| Formula | Symmetry | Case | Theory | Remark | Result |
|---|---|---|---|---|---|
| zinc-blende GaP | No. 216 | H-Te pair (H_i–Te_P) | DFT (r2SCAN) | Te_P–H_i(+2) is lower with its parts further apart | association energy for Te_P^{•} + H_i^{•} -> (Te_P-H_i)^{••} (positive if bound) -0.46 eV |
| rutile GeO2 | - | N-Ga pair (N_O–Ga_Ge) | hybrid DFT (HSE06) | - | association energy for EF = Ev + Eg/2 (positive if bound) -0.17 eV; association energy for n-type limit, EF = Ec (positive if bound) -0.84 eV; association energy for neutral defects (positive if bound) 0.19 eV |
| ordered Hf0.5Zr0.5O2 | No. 7 | Y-Sc pair (Y_Hf–Sc_Hf), an ordered alloy | PBE0 | the host may rearrange around Sc_Hf–Y_Hf(+1); the host may rearrange around Sc_Hf(+1) | association energy for Sc_Hf^{•} + Y_Hf^{×} -> (Sc_Hf-Y_Hf)^{•} (positive if bound) 0.66 eV |
| zinc-blende GaAs | - | Si-Be pair (Si_Ga–Be_Ga) | hybrid DFT (HSE06) | - | association energy for Be_Ga′ + Si_Ga^{•} -> (Be_Ga-Si_Ga)^{×} (positive if bound) 0.28 eV |
| diamond cubic Si | No. 227 | Si-Sb pair (Si_i–Sb_Si) | hybrid DFT (HSE06) | Sb_Si–Si_i(+1) is lower with its parts further apart | association energy for Sb_Si^{•} + Si_i^{×} -> (Sb_Si-Si_i)^{•} (positive if bound) -0.02 eV |
| bixbyite Y2O3 | - | H-F pair (H_i–F_O) | DFT (r2SCAN) | - | association energy for F_O^{•} + H_i^{•} -> (F_O-H_i)^{••} (positive if bound) -0.26 eV; association energy for F_O^{•} + H_i′ -> (F_O-H_i)^{×} (positive if bound) 0.41 eV; association energy for F_O^{×} + H_i′ -> (F_O-H_i)′ (positive if bound) 0.17 eV; association energy for F_O′ + H_i′ -> (F_O-H_i)′′ (positive if bound) -0.29 eV |
| wurtzite GaN | No. 186 | N-H pair (N_i–H_i) | DFT (r2SCAN) | - | association energy for H_i^{•} + N_i^{•} -> (H_i-N_i)^{••} (positive if bound) -0.08 eV; association energy for H_i^{•} + N_i^{×} -> (H_i-N_i)^{•} (positive if bound) 1.78 eV; association energy for H_i^{•} + N_i′ -> (H_i-N_i)^{×} (positive if bound) 2.62 eV |
| monoclinic HfO2 | - | N-H pair (N_i–H_i) | hybrid DFT (HSE06) | the host may rearrange around H_i–N_i(-4); H_i–N_i(-4) may not be converged; H_i–N_i can rearrange into a lower defect; N_i(-3) can rearrange into a lower defect; the host may rearrange around N_i(-3); N_i can rearrange into a lower defect | association energy for H_i′ + N_i′′′ -> (H_i-N_i)′′′′ (positive if bound) -0.30 eV |
| α-Al2O3 | No. 167 | H-C pair (H_i–C_Al) | DFT (r2SCAN) | C_Al–H_i(+2) may not be converged | association energy for C_Al^{•} + H_i^{•} -> (C_Al-H_i)^{••} (positive if bound) 1.09 eV |
| bixbyite In2O3 | Ia-3 | Ti on In's site next to a vacancy of O | hybrid DFT (HSE06) | - | association energy for Fermi level at the host's own trapped hole's level (positive if bound) -0.30 eV; association energy for EF = Ev + Eg/2 (positive if bound) -0.30 eV; association energy for n-type limit, EF = Ec (positive if bound) -0.18 eV; association energy for neutral defects (positive if bound) -0.18 eV |
| 4H-SiC | - | P-Cl pair (P_C–Cl_C) | hybrid DFT (HSE06) | Cl_C–P_C(+4) may not be converged | association energy for Cl_C^{•••} + P_C^{•} -> (Cl_C-P_C)^{••••} (positive if bound) -1.31 eV |
| 2H-MoS2 | - | P-F pair (P_S–F_S) | DFT (r2SCAN) | - | association energy for F_S^{•} + P_S′ -> (F_S-P_S)^{×} (positive if bound) 0.46 eV; association energy for F_S^{×} + P_S′ -> (F_S-P_S)′ (positive if bound) 0.04 eV |